{"compound": "hexagonal In3Al", "space_group": "P-6m2", "method": "PET-OMat-S (machine-learned potential)", "formation energy [eV/atom]": 0.12}
{"compound": "VSnSe4", "space_group": "P3m1", "system": "at 1.5 GPa", "method": "LDA", "density of states within about 0.2 eV of the Fermi level [states/eV per atom]": 0.437, "spin polarisation near the Fermi level [%]": 59.22, "largest spin moment on one atom [μB]": 1.165}
{"compound": "Ga2In3BN6", "space_group": "Amm2", "method": "WC", "remark": "doubtful", "density of states within about 0.4 eV of the Fermi level [states/eV per atom]": 0.117}
{"compound": "InAs (indium monoarsenide)", "system": "biaxially strained by +3% in the (110) plane", "method": "AM05", "energy relative to the unstrained cell [meV/atom]": 16.40, "mean in-plane stress, positive in tension [GPa]": 2.926}
{"compound": "tetragonal KBiTi2O6", "space_group": "I-42m", "method": "PBE", "calculated band gap [eV]": 1.96, "observed": "K0.5Bi0.5TiO3 (alloy, P4mm): optical gap = 3.01 eV (ceramic, direct, (αhν)^2 plot, UV-visible Tauc plot)"}
{"compound": "hexagonal In3NTe3", "space_group": "P-62m", "method": "r2SCAN", "density of states within about 0.2 eV of the Fermi level [states/eV per atom]": 0.450}
{"compound": "tetragonal Hg4As2S", "space_group": "P4/mmm", "method": "PET-OMat-S (machine-learned potential)", "volume [Å³/atom]": 25.6}
{"compound": "MgZnHf2O6", "space_group": "R3", "method": "r2SCAN+rVV10", "elastic constant C33 [GPa]": 242.3, "elastic constant C44 [GPa]": 56.70, "Poisson's ratio (Hill average)": 0.324, "longitudinal speed of sound in a polycrystal [km/s]": 5.758, "transverse speed of sound in a polycrystal [km/s]": 2.939, "elastic Debye temperature [K]": 435.6}
{"compound": "rhombohedral GaAl4PAs4", "space_group": "R3m", "method": "PBE", "transverse speed of sound in a polycrystal [km/s]": 3.362, "elastic Debye temperature [K]": 390.8}
{"compound": "Ge5Sn", "space_group": "P2/m", "system": "+2.4% biaxial strain in the (001) plane", "method": "PBEsol", "volume [Å³/atom]": 25.7}
{"compound": "hexagonal La2ScFeO6", "space_group": "P-6m2", "method": "PBE", "remark": "not the ground state", "density of states within about 0.2 eV of the Fermi level [states/eV per atom]": 0.274, "spin polarisation near the Fermi level [%]": 13.03, "largest spin moment on one atom [μB]": 3.175}
{"compound": "MnS", "space_group": "P63/mmc", "system": "at 10 GPa", "method": "PBEsol", "net magnetic moment [μB/atom]": 0.00}
{"compound": "monoclinic Mn2PI", "space_group": "Cm", "system": "-2% uniaxial strain parallel to [100]", "method": "PBE", "volume [Å³/atom]": 20.1}
{"compound": "orthorhombic CaCdSbI", "space_group": "Pmm2", "system": "at 1 GPa", "method": "PBEsol", "calculated smallest direct gap [eV]": 1.281}
{"compound": "hexagonal ZrNiAl", "space_group": "P-62m", "method": "WC", "density of states within about 0.2 eV of the Fermi level [states/eV per atom]": 0.518}
{"compound": "monoclinic InGa5P6", "space_group": "Cm", "system": "applied [100]–[001] shear of +3.6%", "method": "r2SCAN", "calculated smallest direct gap [eV]": 1.458}